Simulation summary

DFT (PBEsol) predicts that Ca2Ta2NiPd11 (I4/mmm) has a volume of 15.5 Å³ per atom.

DFT (r2SCAN) predicts that BaPdO<sub>3</sub> (C2/m) has a volume of 15.0 Å³ per atom.